First-principles data

ωB97M-V/SMD//B3LYP-D4 with no outer waters gives aqueous [TaO(C3H7NO2)(OH)3(H2O)] (distorted octahedral, singlet, ligand bound by 1 carboxyl O, protonated at amine N; ligand, in any protonation state: L-alaninate) an E_HOMO of -10.372 eV, a LUMO energy (may be a diffuse state) of 0.751 eV, a gas-to-solution transfer energy (continuum solvent model) of -345.2 kJ/mol and a molecular dipole moment of 29.98 D. PBEsol on HSE06 geometries gives the model's 8 N atoms bonded to three Ga and one Al in the Al0.5Ga0.5N in a stack of Al0.5Ga0.5N grown pseudomorphically on GaN(0001) (remark: atoms' shifts narrowly missed their lab check; one small model of the interface; the alloy is an ordered stand-in; includes this model's interface dipole) a mean initial-state N 1s binding energy shift relative to the average in the GaN interior of -0.10 eV, a minimum initial-state N 1s core-level shift relative to the mean line inside the GaN of -0.11 eV and a max ΔBE(N 1s), initial state only, vs. the mean line inside the GaN of -0.10 eV. r2SCAN-D4//PBE0-D3(BJ) gives the gas-phase reaction Hf(iBu)(OMe)3 → HfH(OMe)3 + Me2C=CH2 (remark: not checked against measurements) an enthalpy of activation at 298 K (one step) of 121.1 kJ/mol. r2SCAN+SOC predicts that Hf2InPd2 (No. 127) (remark: not checked against measurements; the lattice has imaginary phonons at 295 K in one or more functionals) has a total Fermi surface area, summed over both spins of 18.3 Å⁻², a ⟨vF⟩ of 5.18 ×10⁵ m/s and a density of states at the Fermi level of 0.483 states/(eV atom). DFT (r2SCAN) gives an O atom (bonded to 1 In, 1 Ga and 2 Zn; 2.74 Å from the defect) at interstitial H (charge -1; as a hydroxyl; nearest metals Ga at 2.4 Å, Ga at 2.4 Å, In at 2.6 Å, In at 2.6 Å and Ga at 3.0 Å) in amorphous multicomponent oxide with In, Ga and Zn cations in a mole ratio of 1:3:2 (remark: such values missed their lab check; a learned potential made the glass; it may ionize in a larger cell; metals trap two of the electrons, and in HSE06 such forms are almost never as stable as charge +1) a ¹⁷O C_Q of -3.13 MHz and an EFG asymmetry parameter η of 0.59. ωB97X-D3(BJ) gives gaseous ZrF4(C2H4)⁺ (doublet, in loosely held pieces, cation of: (ethylene)tetrafluorozirconium) a Hirshfeld charge of the zirconium atom of 1.13 e, a lowest Hirshfeld partial charge on any F atom of -0.23 e, a maximum Hirshfeld partial charge among the F atoms of -0.19 e, a Hirshfeld ρs(Zr) of 0.01, a least positive Hirshfeld spin population of any fluorine atom of 0.00 and a highest Hirshfeld-partitioned spin population at a single F center of 0.08. rev-vdW-DF2//r2SCAN+rVV10 gives the reaction O-H* + HfCp2Cl2 → O-Hf(C5H5)Cl2* + CpH (HfCp2Cl2 = dichlorobis(cyclopentadienyl)hafnium) on methylated amorphous SiO2 (a model of SiOCH), with 2.8 Si-CH3 and 1.4 OH per nm² (1.45 nm² cell) (remark: r2SCAN+rVV10 missed its lab check on barriers; a lower path may exist; one patch of a glass that a learned potential made; the slab may have a lower form) an energy barrier with respect to the adsorbed state of 1.20 eV and a transition-state level, with the zero of energy at the separated reactants of 0.39 eV. PBE0-D3(BJ)/SMD//B3LYP-D4 predicts that the aqueous oxidation of the Si-Si bond of SiH2(SiH3)-SiH3 (a cluster model of silicon) by H2O2 with H3O⁺ (microsolvated by 3 additional waters, 1 M etchant with its components preassociated, oxidation in a single step) (remark: this method missed its lab check) has an activation free energy at 25 °C (largest rise from the reactants or any earlier minimum) of 118.0 kJ/mol and a log₁₀(k_TST/s⁻¹) per bond (25 °C, [preassociated etchant] = 1 M) of -7.9. r2SCAN ΔSCF on r2SCAN+rVV10 geometries predicts that a C atom (bonded to 3 H and C; one of 3 alike) of intact adsorbed (2,4-dimethylpentadienyl)(ethylcyclopentadienyl)ruthenium on hydroxylated monoclinic HfO2(-111) surface (2.3 terminal OH/nm², 2.3 bridging OH/nm²) (at a coverage of 0.76/nm²) (remark: not checked against measurements) has a core-level C 1s binding-energy shift (relative to C bonded to 3 H and C in gaseous Ru(EtCp)(dmpd), 1.51 Å from its heavy neighbour) of -0.27 eV, an initial-state part of the C 1s shift (relative to C bonded to 3 H and C in gaseous Ru(EtCp)(dmpd), 1.51 Å from its heavy neighbour) of 0.64 eV and a final-state (screening) part of the C 1s shift (relative to C bonded to 3 H and C in gaseous Ru(EtCp)(dmpd), 1.51 Å from its heavy neighbour) of -0.91 eV. scalar-relativistic PBE0 predicts that an isolated system of one neutral cobalt atom and one neutral zirconium atom (lowest potential curve found, separated-atom asymptote set to zero) (remark: not checked against measurements) has an interaction energy ΔE_int at 1.2 Å of 31.98 eV, an interaction energy ΔE_int at 1.3 Å of 17.40 eV, an interaction energy ΔE_int at 1.4 Å of 8.657 eV, an interaction energy ΔE_int at 1.5 Å of 3.592 eV, an interaction energy ΔE_int at 1.6 Å of 0.795 eV and an interaction energy ΔE_int at 1.8 Å of -1.292 eV. HSE06-D3(BJ)//r2SCAN+rVV10 predicts that the reaction Cu(CO)* + CO(g) → Cu(CO)2* at a top Cu atom (originally bonded to 4 Cl) on CuCl2(001) (cell area 1.67 nm²) (remark: not checked against measurements; a lower magnetic state may exist; an electron also moves, which the equation doesn't show; its electronic state is in doubt) has a ligand-uptake reaction energy of -0.18 eV. HISS predicts that near-interface H interstitial in SiO2/Si(111) (9.0 Å into the Si from interface 2, bonded to 2 Si at charge +1, bonded to 1 Si at charge -1) (remark: one site in one model; the same calculation in HSE06 missed its lab check) has a defect level (+1/-1) above EV of silicon of 1.08 eV. hybrid DFT (HSE06) gives the Li–W complex (Li_{Zn}–W_{In}) in GaInO4Zn (No. 10) (cation-ordered structure, lowest-energy configuration for each charge state) (remark: the supercell may bias an open shell's anisotropy; its two charges lie on unlike sites or axes; not checked against measurements) a CTL (+2/+1) referenced to the valence band edge, cell volume changed hydrostatically by -1.5% of 2.233 eV, a CTL (+2/+1) referenced to the valence band edge, cell volume changed hydrostatically by +1.5% of 2.482 eV, a Fermi level above EV at which the stable charge state changes between +2 and +1, with -2% biaxial strain in the (001) plane of 2.602 eV, a (+2/+1) charge transition level above the VBM at -1% strain under uniaxial stress along [100] of 2.333 eV and a (+2/+1) charge transition level above the VBM at +1% strain under uniaxial stress along [100] of 2.398 eV. HSE06 (partly with r2SCAN force constants) + T-matrix and Boltzmann transport gives Sb on Ga's site in β-Ga2O3 (C2/m) (octahedral Ga site, neutral, 1e20 defects/cm³, axes b < c < a) (remark: the same calculation in r2SCAN missed its lab check) a lattice contribution to the thermal conductivity parallel to a at room temperature of 9.43 W/m-K, a b-axis lattice thermal conductivity κ_lat at room temperature of 15.3 W/m-K and a κ_lat normal to the ab plane at room temperature of 12.8 W/m-K. r2SCAN with half a core hole gives an O atom (neighbours In at 2.13 Å (which has 6 O), In at 2.15 Å (6 O), In at 2.16 Å (6 O), Zn at 2.28 Å (3 O); 3.62 Å from the defect) at an O vacancy (charge 0; the missing O was bonded to 1 In and 3 Zn; nearest metals Zn at 1.7 Å, Zn at 1.9 Å, In at 2.2 Å, Zn at 2.4 Å and Zn at 3.1 Å) in amorphous indium zinc oxide with an atomic In:Zn ratio of 1:3 (remark: such values missed their lab check; a learned potential made the glass; it may ionize in a larger cell) a defect-induced shift of the same atom's O K-edge onset of -0.53 eV and an E_centroid(with defect) − E_centroid(without defect) for the same atom's O K-edge absorption of -0.22 eV. optB88-vdW//rev-vdW-DF2 predicts that SiH2F2 adsorbed on Si-terminated C54-TiSi2(111) (remark: the same calculation in rev-vdW-DF2 missed its lab check on binding energies; some starts fell apart, so it may be short-lived) has a Gibbs free energy change on adsorption (harmonic) at 200 °C and 10 Pa of 0.81 eV, a Gibbs free energy change on adsorption (harmonic) at 300 °C and 10 Pa of 1.05 eV and a Gibbs free energy change on adsorption (harmonic) at 400 °C and 10 Pa of 1.29 eV.